Computed values

With DFT-HSE06, we obtain for the F(i)–Va(Si) center in 4H-SiC (P6_3mc) (remark: v_Si–F_i can rearrange into a lower defect) a defect magnetic moment μ in the q = -2 state of 1 μ_B and a defect magnetic moment μ in the q = -3 state of 0 μ_B.

Calculations on a Ga(Cu) center in Cu3Ga3Te4Se2 (C2) (4c position, (x, y, z) = (0.04, 0, 0.29), growth chemical potentials minimizing the defect's E_form) with r2SCAN+rVV10 with HSE06 band edges (remark: further charges may be stable) yield a formation energy at the VBM for charge state +2 of 0.09 eV, a formation energy at the VBM for charge state +1 of 0.84 eV and a formation energy at the VBM for charge state 0 of 1.53 eV.

With r2SCAN+rVV10, we obtain for the (101) surface of AgAl5Se8 (P-42m) (ending in Se over Se and 2 Al) a Δz of surface Se (positive away from the slab center) of 0.35 Å.

With DFT-r2SCAN, we obtain for a (20-1)-oriented In2F3 surface (C2/m) (F-terminated, with In beneath, from the bulk band edges) an ionization potential (IP) of 5.03 eV.

Calculations on Cl on O's site next to Si on Zr's site in monoclinic ZrO2 (P21/c) with DFT-r2SCAN yield an Eb for (Cl(O)-Si(Zr))^+1 formed from Cl(O)^+1 + Si(Zr)^0 (> 0 is attractive) of 1.49 eV.

Calculations on Nb on Hf's site in Lu4Hf3O12 (P-1) (site 1a at 0 0 0) with DD-RSH-CAM yield a (+1/0) donor level above the valence band of 4.57 eV, a (+1/0) donor level below the conduction band of 2.87 eV, a (0/-1) acceptor level above the valence band of 5.71 eV, a (0/-1) acceptor level below the conduction band of 1.73 eV, a (-1/-3) transition level above the valence band of 6.50 eV and a (-1/-3) transition level below the conduction band of 0.94 eV.

Calculations on a (10-11)-oriented CaNbO3 surface (R3c) (O-terminated, with Ca beneath) with DFT-r2SCAN yield a workfunction of 1.78 eV.

With DFT-HSE06, we obtain for the (010) surface of Tb2Si2O7 (P-1) (ending in O (out of 3 O) over O, 2 O (out of 3 O) and Si, from the bulk band edges) (remark: 4f levels left out) an ionization potential (IP) of 8.39 eV.

With r2SCAN+rVV10, we obtain for a (100)-oriented ordered Mg0.75Cd0.25Te surface (P-43m) (terminated by a half-occupied layer of Mg, with 2 Te beneath) an E_surf of 0.62 J/m2.

Calculations on a H(i) center in orthorhombic GeS2 with r2SCAN+rVV10 with HSE06 band edges yield a (+1/-1) transition level above the valence band of 2.17 eV and a (+1/-1) transition level below the conduction band of 1.36 eV.

With DFT-HSE06, we obtain for a (010)-oriented K2U3O8(IO3)4 surface (P-1) (O-terminated, with O and K beneath, from the bulk band edges) a CBM depth below vacuum of 4.38 eV.

With DFT-r2SCAN, we obtain for a (0001)-oriented rhombohedral CuTi2S4 surface (terminated by a half-occupied layer of Ti, with Cu and 3 S beneath) a Δz of surface Ti (positive away from the slab center) of -0.42 Å.

Calculations on Rb vacancy in RbBS3 (P21/c) with r2SCAN with HSE06 band edges (remark: further charges may be stable) yield a (0/-1) acceptor level above the valence band of 0.89 eV and a (0/-1) acceptor level below the conduction band of 2.58 eV.

With r2SCAN+rVV10 with HSE06 band edges, we obtain for a Va(Sc) center in Sc3In3ZrSe8 (R-3m) (in the growth environment that most promotes this defect) (remark: further charges may be stable) a defect formation energy E^f for a mid-gap Fermi level of 0.71 eV.

With DFT-HSE06, we obtain for a (01-12)-oriented huntite-type YGa3(BO3)4 surface (O-terminated, with YBO (out of YGaB2O2) and O beneath, from the bulk band edges) a CBM depth below vacuum of 1.52 eV.

With DFT-HSE06, we obtain for the (001) surface of MgCuP (Pnma) (ending in Mg over P, from the bulk band edges) an ionization potential (IP) of 3.51 eV.

Calculations on a Va(Cd) center in MgCdZn2Te4 (I-42m) (in the growth environment that most promotes this defect) with r2SCAN+rVV10 with HSE06 band edges yield a defect formation energy E^f for a mid-gap Fermi level of 0.98 eV.

Calculations on a random alloy of SrMo0.5Cr0.5O4 (I41/a) with DFT-r2SCAN yield a mean atomic volume of 14.3 Å³ per atom.

Calculations on a (10-2)-oriented BaPdF5 surface (C2/c) (terminated by 2 F, with BaPdF beneath) with DFT-r2SCAN yield an occupied surface-state energy referenced to the valence band top of 0.26 eV, an unoccupied surface-state position below the conduction band edge of 0.35 eV and a direction-averaged surface stress (tensile positive) of 0.5 N/m.

Calculations on a Sb(Te) center in marcasite-type OsTe2 (in the growth environment that most promotes this defect) with r2SCAN with HSE06 band edges (remark: further charges may be stable) yield a formation energy at the VBM for charge state -1 of 0.70 eV.

Calculations on a chemically disordered alloy of RuAl0.233Hf0.767 (Pm-3m) with DFT-r2SCAN yield a mean atomic volume of 16.1 Å³ per atom.

Calculations on Mo with DFT-r2SCAN yield a calculated band-gap energy of 0.00 eV. Measurements on it find a band gap of 0 eV (a metal, no gap).

Calculations on Te on Sb's site next to a vacancy of Sb in zinc-blende GaSb (F-43m) with DFT-HSE06 (remark: Te_Sb–v_Sb can rearrange into a lower defect; v_Sb(-1) can rearrange into a lower defect; v_Sb can rearrange into a lower defect) yield an Eb for (Te(Sb)-Va(Sb))^-2 formed from Te(Sb)^+1 + Va(Sb)^-1 + 2 e⁻ (> 0 is attractive) of 0.75 eV.

With r2SCAN with HSE06 band edges, we obtain for Sb on Ge's site in Ca2Ge3O8 (C2/m) (site 4h at 0 0.26 0.5, in the growth that favours it most) a defect formation energy E^f for a mid-gap Fermi level of -0.08 eV.